Q: What does DFT-PBEsol give for In4Cl3Br (P4/mmm) (at 3 GPa)?
A: The hole effective mass (harmonic mean over directions) is 0.105 m₀.

Q: What does mBJ give for LuAlTa2O8 (P2, No. 3)?
A: The hole effective mass (harmonic mean over directions) is 2.323 m₀.

Q: What does DFT-PBEsol give for BaSrZr2O6 (R3m) (+2.25% biaxial strain in the (0001) plane, other dimensions held)?
A: The hole effective mass (harmonic mean over directions) is 1.355 m₀, the E_strained − E_unstrained is 15.49 meV/atom and the avg. in-plane stress (+ = tension) is 7.644 GPa.

Task: estimate the DFT-PBE result for ZrSiC2 (P63mc).
Answer: hole effective mass (harmonic mean over directions) 0.233 m₀

Task: estimate the DFT-PBE result for Mg2Cd3Hg3S8 (P222, No. 16) (on the lattice of Mg2Cd3Hg3Se8).
Answer: hole effective mass (harmonic mean over directions) 0.247 m₀

Q: What does AM05 give for Pb2ZrTiO6 (P4/mmm, No. 123) (started as P4/mmm)?
A: The hole effective mass (harmonic mean over directions) is 0.440 m₀.

Q: What does DFT-PBE give for Zr3Ge3N8 (Imm2) (remark: doubtful)?
A: The hole effective mass (harmonic mean over directions) is 2.640 m₀.

Q: What does PW91 give for CuAu-ordered Ga2AsP (-4.5% biaxial strain in the (001) plane)?
A: The hole effective mass (harmonic mean over directions) is 0.138 m₀, the E_strained − E_unstrained is 37.55 meV/atom and the avg. in-plane stress (+ = tension) is -6.380 GPa.

Q: What does DFT-PBE give for an isolated sheet of SnGe3Se4 (-0.8% biaxial strain in its plane)?
A: The hole effective mass (harmonic mean over directions) is 0.182 m₀, the E_strained − E_unstrained is 1.047 meV/atom and the average in-plane stress (tensile positive) is -0.431 N/m.

Task: estimate the DFT (LDA) result for Zr2Br5Cl3 (P1, No. 1) (+1.2% biaxial strain in the (010) plane) (remark: doubtful).
Answer: hole effective mass (harmonic mean over directions) 1.357 m₀

Q: What does DFT-PBEsol give for GaInAl2N4 (P4/mmm) (remark: doubtful)?
A: The hole effective mass (harmonic mean over directions) is 0.485 m₀.

Q: What does DFT-PBE give for Ca2ScNbO6 (P4/mmm, No. 123)?
A: The hole effective mass (harmonic mean over directions) is 1.375 m₀.

Task: estimate the DFT (LDA) result for PbSnF2I2 (P4mm).
Answer: hole effective mass (harmonic mean over directions) 0.718 m₀

Task: estimate the DFT-PBEsol result for BaSrTi2O6 (Cm) (+1.6% biaxial strain in the (010) plane) (remark: doubtful).
Answer: hole effective mass (harmonic mean over directions) 1.221 m₀

Q: What does DFT-PBEsol give for InAsO4 (P3121, No. 152) (remark: doubtful)?
A: The hole effective mass (harmonic mean over directions) is 5.620 m₀.

Q: What does DFT-PBE give for Ba2AlTaO6 (P4/mmm, No. 123) (on the lattice of Sr2AlTaO6) (remark: doubtful)?
A: The hole effective mass (harmonic mean over directions) is 1.403 m₀.

Q: What does DFT (LDA) give for GeSi5C6 (P31m, No. 157) (+1% biaxial strain in the (10-10) plane)?
A: The hole effective mass (harmonic mean over directions) is 0.685 m₀, the E_strained − E_unstrained is 3.610 meV/atom and the avg. in-plane stress (+ = tension) is 5.532 GPa.

Q: What does DFT (LDA) give for WMo3Te8 (Imm2, No. 44) (-0.5% biaxial strain in the (010) plane) (remark: doubtful)?
A: The hole effective mass (harmonic mean over directions) is 0.659 m₀.

Task: estimate the GLLB-SC result for BeZnS2 (P3m1, No. 156).
Answer: hole effective mass (harmonic mean over directions) 0.597 m₀

Q: What does DFT-PBE give for Pb3SnTi2O9 (Pmm2) (+1.2% biaxial strain in the (010) plane) (remark: doubtful)?
A: The hole effective mass (harmonic mean over directions) is 0.696 m₀.

Task: estimate the DFT-PBEsol result for SnSiC2 (P3m1, No. 156) (P3m1 order with 38% unlike pairs).
Answer: hole effective mass (harmonic mean over directions) 0.515 m₀ and relative energy vs. the P3m1 ordering with 25% heteroatomic pairs -7.030 meV/atom

Task: estimate the GLLB-SC result for cubic double perovskite Ba2BiSbO6 (+2.4% biaxial strain in the (001) plane, other dimensions held).
Answer: hole effective mass (harmonic mean over directions) 0.691 m₀

Q: What does RPBE give for Pb2MnHgO4 (P4/mmm, No. 123) (remark: doubtful: the gap is so narrow that the bands may be inverted)?
A: The hole effective mass (harmonic mean over directions) is 0.883 m₀.

Q: What does PBEsol+U give for TiSiO4 (I41md) (on the lattice of GeSiO4)?
A: The hole effective mass (harmonic mean over directions) is 1.552 m₀.